compound  space group  functional  result
Y2UFe6Ru3B6  R-3m  r2SCAN meta-GGA  density 8.72 g/cm³; energy above competing phases 104 meV/atom; cohesive energy 5.76 eV/atom; states at Fermi level 0.51 per eV per atom
NbAgSrO<sub>4</sub>  P1, no. 1  r2SCAN meta-GGA  density 5.75 g/cm³; energy above competing phases 18 meV/atom; cohesive energy 5.74 eV/atom
NbMg<sub>3</sub>O<sub>4</sub>  I-43m, no. 217  r2SCAN meta-GGA  density 4.85 g/cm³; cohesive energy 5.50 eV/atom
Sc<sub>2</sub>Ni<sub>2</sub>O<sub>5</sub>  P-3m1, no. 164  r2SCAN+U  density 4.70 g/cm³; energy above competing phases 154 meV/atom